Computed values

tetragonal Ti3Pt4 in No. 139, uniaxial strain ∥ [100]: +1.6%, transverse dimensions constant / r²SCAN / average nearest-neighbor distance: 2.638 Å / minimum first-shell distance around Ti: 2.590 Å / longest Ti–neighbour distance in the first coordination sphere: 3.399 Å
rhombohedral Be2Zn3Se4Te in No. 160 / PBEsol / elastic modulus C13: 36.82 GPa / elastic modulus C33: 130.7 GPa / elastic modulus C44: 29.70 GPa / ν (Hill average): 0.282 / longitudinal sound velocity vl (polycrystalline): 4.649 km s⁻¹ / transverse sound velocity vt of the polycrystalline aggregate: 2.562 km s⁻¹
cubic GaNbF6 in No. 225 / vdW-DF / mean atomic volume: 23 Å3/atom
tetragonal TiPtPd2 in No. 123 / LDA / density of states N(E) averaged over approximately EF ± 0.2 eV: 0.377 states/eV per atom / Fermi velocity averaged over the Fermi surface: 2.506 10⁵ m/s